compound	system	method	remark	result
the reaction BHCl2* → BCl2* + H* on W(110)	-	rev-vdW-DF2	this method missed its lab check	activation energy (Ea) relative to the adsorbed reactant state 0.49 eV; energy of the activated complex relative to the reactant in the gas phase -1.98 eV
splitting of CH2CCH2* into co-products CH2C* and CH2* on the (111) face of copper	-	RPBE//rev-vdW-DF2	the reactant is unbound in this method, so this means little	activation energy (Ea) relative to the adsorbed reactant state 1.33 eV
surface reaction SiIOCH(CH2N(CH3)2)(CH3)(ads) → dmap(ads) + SiI(ads) on Ni/Si-terminated NiSi(111)	dmap: 1-dimethylamino-2-propoxide	rev-vdW-DF2	this method missed its lab check; close to its periodic image, so may depend on the cell's size; the barrier may be too low, as DFT didn't follow the whole path	activation energy (Ea) relative to the adsorbed reactant state 0.10 eV
the reaction MoO(NH3)Cl3* → MoOCl3* + NH3* on Mo/N-terminated β-Mo2N(001)	-	r2SCAN+rVV10//rev-vdW-DF2	the same calculation in rev-vdW-DF2 missed its lab check; only an estimate, as no saddle converged	activation energy (Ea) relative to the adsorbed reactant state 1.09 eV
the reaction NH3* → NH2* + H* on Mo(110) precovered with 2.7 CH2CHCH2 per nm²	1.12 nm² cell	RPBE//rev-vdW-DF2	the barrier may be too high, as the path starts above the reactants' lowest state	activation energy (Ea) relative to the adsorbed reactant state 0.97 eV; reverse activation barrier from the separately adsorbed products 1.79 eV; TS energy shift, covered minus clean surface, gas-referenced 0.42 eV
MoO(OH)* → MoO* + OH* on Si-terminated Mo5Si3(110)	-	RPBE//rev-vdW-DF2	only an estimate, as no saddle converged	activation energy (Ea) relative to the adsorbed reactant state 0.42 eV
CH3C* → CH3* + C* on Al-terminated Al3Ta(110)	-	optB88-vdW//rev-vdW-DF2	the same calculation in rev-vdW-DF2 missed its lab check	activation energy (Ea) relative to the adsorbed reactant state 1.97 eV
the reaction Ru(Me-amd)2(CO)2* → Ru(Me-amd)2(CO)* + CO* on Ru(10-15)	Me-amd: N,N'-dimethylacetamidinate	rev-vdW-DF2	this method missed its lab check; DFT didn't follow the whole path	activation energy (Ea) relative to the adsorbed reactant state 0.45 eV; energy of the activated complex relative to the reactant in the gas phase -5.22 eV
dissociation of adsorbed SiFI2 into SiFI* and I* on Si-terminated NiSi2(111)	-	r2SCAN+rVV10//rev-vdW-DF2	the same calculation in rev-vdW-DF2 missed its lab check	activation energy (Ea) relative to the adsorbed reactant state 0.72 eV
decomposition of chemisorbed or physisorbed CHNH to surface-bound HCN and H on Al/Ni-terminated NiAl(110)	-	RPBE//rev-vdW-DF2	-	activation energy (Ea) relative to the adsorbed reactant state 1.46 eV
splitting of adsorbed MoF6 into adsorbed MoF5 and one F adatom on the Si-terminated (112) face of tetragonal MoSi2 precovered with fluorine at an areal density of 9.7 atoms/nm²	1.24 nm² cell	RPBE//rev-vdW-DF2	the surface itself rearranges; the layer rearranges into a higher form than its reference, and a lower one may exist; an adsorbed state may be short-lived; the barrier may be too high, as the path starts above the reactants' lowest state; may include a further rebuilding of the surface; the reactant is unbound in this method, so this means little; the top lies below the separated reactants or products	activation energy (Ea) relative to the adsorbed reactant state 0.29 eV
loss of one CH3CH(CH2)CH3 ligand from Al(CH3CH(CH2)CH3)3Br* to form Al(CH3CH(CH2)CH3)2Br* + CH3CH(CH2)CH3* on the Al-terminated Al3Ti(110) facet	-	RPBE//rev-vdW-DF2	only an estimate, as no saddle converged	activation energy (Ea) relative to the adsorbed reactant state 0.64 eV
decomposition of chemisorbed or physisorbed TiF2 to surface-bound TiF and F on Si/Ti-terminated Ti5Si3(0001)	-	r2SCAN+rVV10//rev-vdW-DF2	the same calculation in rev-vdW-DF2 missed its lab check; run without spin, with rev-vdW-DF2's change with spin added; the program warned about an electronic state	activation energy (Ea) relative to the adsorbed reactant state 0.78 eV
the reaction CH3C(CH2)C(CH2)CH2* → CH2C(CH2)C(CH2)CH2* + H* on Al-terminated RuAl(100)	-	RPBE//rev-vdW-DF2	the barrier may be too low, as DFT didn't follow the whole path	activation energy (Ea) relative to the adsorbed reactant state 0.98 eV
SiCl2N(C(CH3)(NCH3))(CH3)* → SiClN(C(CH3)(NCH3))(CH3)* + Cl* on the Co/Si-terminated CoSi(100) surface	-	optB88-vdW//rev-vdW-DF2	the same calculation in rev-vdW-DF2 missed its lab check	activation energy (Ea) relative to the adsorbed reactant state 0.72 eV
reaction Cu(dmap)2* → Cu(CH3N(CH3)CH2CH(CH2)O)(dmap)* + H* on Al-terminated θ-CuAl2(001) precovered with 21.9 Cu per nm²	1.83 nm² cell, dmap: 1-dimethylamino-2-propoxide	r2SCAN+rVV10//rev-vdW-DF2	the same calculation in rev-vdW-DF2 missed its lab check on clean surfaces' barriers; the surface itself rearranges; a bond is so stretched that an adsorbate may be little more than its pieces; the layer has a lower arrangement that the search missed; the barrier may be far too high, as the path may not begin at the reactant's lowest pose; the layer rearranges into a lower form than its reference; the layer is metastable	activation energy (Ea) relative to the adsorbed reactant state 1.97 eV
elementary step AlF3* + * → AlF2* + F* on Rh(211)	-	optB88-vdW//rev-vdW-DF2	the same calculation in rev-vdW-DF2 missed its lab check	activation energy (Ea) relative to the adsorbed reactant state 0.77 eV; energy of the activated complex relative to the reactant in the gas phase -0.98 eV
CH3F(ads) → CH3(ads) + F(ads) on Si-terminated IrSi(011) (axes b < a < c)	-	r2SCAN+rVV10//rev-vdW-DF2	the same calculation in rev-vdW-DF2 missed its lab check; a structure isn't fully relaxed	activation energy (Ea) relative to the adsorbed reactant state 0.39 eV; energy of the activated complex relative to the reactant in the gas phase -0.06 eV
the reaction Al(CH3CH(CH2)CH3)(Cp)* → Al(CH3CH(CH2)CH3)* + (Cp)* on Al/Co-terminated CoAl(110)	-	rev-vdW-DF2	this method missed its lab check; the program warned about an electronic state	activation energy (Ea) relative to the adsorbed reactant state 0.41 eV
the reaction Al(Me-amd)I2* → AlI2* + Me-amd* on Al/Sc-terminated Al3Sc(111)	Me-amd: N,N'-dimethylacetamidinate	RPBE//rev-vdW-DF2	an adsorbate has partly split; DFT didn't follow the whole path	activation energy (Ea) relative to the adsorbed reactant state 1.14 eV
reaction ZrI3* → ZrI2* + I* on Si-terminated ZrSi2(021) (axes c < a < b)	-	RPBE//rev-vdW-DF2	-	activation energy (Ea) relative to the adsorbed reactant state 0.46 eV
the reaction Ni(iPr-dad)2* → Ni(iPr-dad)* + iPr-dad* on Ni-terminated δ-Ni2Si(100) (axes b < a < c)	iPr-dad: 1,4-diisopropyl-1,4-diazabutadiene	r2SCAN+rVV10//rev-vdW-DF2	the same calculation in rev-vdW-DF2 missed its lab check; may include the slab's own magnetism	activation energy (Ea) relative to the adsorbed reactant state 1.15 eV
dissociation of adsorbed PH2 into PH* and H* on Si-terminated Mo3Si(110)	-	optB88-vdW//rev-vdW-DF2	the same calculation in rev-vdW-DF2 missed its lab check	activation energy (Ea) relative to the adsorbed reactant state 0.30 eV
reaction cyclo[CCHCHCHCH]* → CHCHCHCHC* on Ru/Si-terminated CsCl-type RuSi(110)	-	r2SCAN+rVV10//rev-vdW-DF2	the same calculation in rev-vdW-DF2 missed its lab check	activation energy (Ea) relative to the adsorbed reactant state 1.36 eV